SiMe2(NMe2)2 adsorbed on hydroxylated monoclinic HfO2(-111), with 2.3 terminal OH and 2.3 bridging OH per nm², 0.76 intact molecules per nm² by HSE06-D3//r²SCAN+rVV10 (remark: not checked against measurements) → adsorption energy (negative if bound) -1.46 eV
ordered In0.125Al0.875N [Cm], Cr(In), ordered phase of the alloy by DD-RSH-CAM (remark: this method missed its lab check on levels) → emission width at 300 K (electron capture at charge +1) 0.75 eV
amorphous In-Ga-Zn-O (In:Ga:Zn = 2:2:1), O atom (bonded to 2 In and 1 Ga; 3.40 Å from the defect) at interstitial H (charge -1; as H on metal; nearest metals In at 1.7 Å, In at 3.1 Å, In at 3.2 Å, Ga at 3.4 Å and Ga at 3.5 Å) by r²SCAN (remark: not checked against measurements; a learned potential made the glass; usually not the lowest form at this charge; includes a lasting rearrangement of the glass; without the cell's charged background, about 0.2 eV higher per unit of positive charge; with the core hole its sign may differ) → initial-state O 1s binding-energy shift (relative to its element's mean in the defect-free film) 0.29 eV, initial-state O 1s binding-energy shift (relative to the same atom without the defect) 0.03 eV
wurtzite AlN [P63mc], Pd on Al's site by DD-RSH-CAM (remark: less sure for a partly filled d or f shell) → transition level above valence band (-1/-2) 4.17 eV, transition level below conduction band (-1/-2) 2.22 eV, transition level above valence band (-2/-3) 5.20 eV, transition level below conduction band (-2/-3) 1.19 eV
the reaction CCNC* → C2* + CN* on Al/Co-terminated CoAl(110) by RPBE//rev-vdW-DF2 → activation barrier from the adsorbed reactant 0.87 eV
hydrogenated amorphous silicon carbonitride (SiCN:H) with 39% H (modelled as Si36N22C28H54), reaction Si-H + HBr → Si-Br + H2 of one molecule with one Si-H bond, at one 1.5 Å bond picked as typical, with the attacked Si bonded to 1 H, 1 N and 2 C, and the leaving H to 1 Si by rev-vdW-DF2 on r²SCAN+rVV10 geometries (remark: the same calculation in r2SCAN+rVV10 missed its lab check on reaction energies; the glass is a bond-switching model) → reaction energy (from the free gas and the empty glass, with the by-product removed to the gas, negative if favourable) -1.03 eV
bare Cu(111) versus amorphous SiO2 with 4.1 OH per nm², initial uptake of methoxo(methyl)bis(methylcyclopentadienyl)hafnium after the inhibitor trimethoxy(propyl)silane (100 Pa; a layer with a one-molecule gap in each cell wherever it stays), precursor at 10 Pa by transition-state theory on optB88-vdW//r²SCAN+rVV10 (no better than guessing on published processes) (remark: r2SCAN+rVV10 missed its lab check on sticking probabilities; first steps on ideal surfaces, not a film's selectivity; one patch of a glass that a learned potential made; the limits are for a further step that takes 1 s or no time; the reference surface relaxed to a lower form; the slab has a lower form; this approach missed its lab check on selectivity; uptake on Cu(111) may be too high) → lower limit of log10 of the uptake rate on Cu(111) over that on SiO2 (150 °C) -10.3, lower limit of log10 of the uptake rate on Cu(111) over that on SiO2 (250 °C) -3.5, lower limit of log10 of the uptake rate on Cu(111) over that on SiO2 (350 °C) -2.8, upper limit of log10 of the uptake rate on Cu(111) over that on SiO2 (150 °C) -2.1, upper limit of log10 of the uptake rate on Cu(111) over that on SiO2 (250 °C) 3.1, upper limit of log10 of the uptake rate on Cu(111) over that on SiO2 (350 °C) 2.8
α-cristobalite SiO2(101) with 4.9 single silanols per nm², surface O atom (bonded to Si, and to Zr of the adsorbate; 0.3 Å below the adsorbate-free surface's top heavy atom) beside the adsorbed product of the step O-SiMe3* + ZrCl4 → O-ZrCl3* + SiMe3Cl (earlier: SiMe3(NMe2) binds at O-H and loses NMe2 as HNMe2), coverage 0.61 per nm² by HSE06 ΔSCF on r²SCAN+rVV10 geometries (remark: its lab check passed, but had no case like this; the product may have lower forms) → core-level O 1s binding energy (from the vacuum level of the adsorbate-free surface, calibrated to one measured line) 537.22 eV, core-level O 1s binding-energy shift (relative to the substrate's own line) -0.73 eV